Simulation summary

KMoO2(AsO4) (space group C2/c) / HSE / computed electronic band gap: 4.5 eV